Task: estimate the HSE06 result for a neutral Te vacancy in Ag2ZnSiTe4 (I-42m) (32-atom cell).
Answer: calculated width of the largest electronic gap close to E_F 0.814 eV and calculated HOMO-LUMO energy gap ΔE_HL 0.814 eV

Q: What does r2SCAN give for a Si_P center (next to 1 La, 2 Sc and 3 Y) in LaY2ScP4 (P2/m, no. 10) (1 in every 16 substituted)?
A: The density of electronic states g(E) within roughly 0.4 eV on either side of the Fermi level is 0.211 states/eV per atom.

Task: estimate the HSE06 result for Sr2GaSbP (P21/m).
Answer: calculated energy band gap 0.00 eV

Task: estimate the r2SCAN result for Ta2Ni9Al (P4/mmm).
Answer: density of electronic states g(E) within roughly 0.4 eV on either side of the Fermi level 0.794 states/eV per atom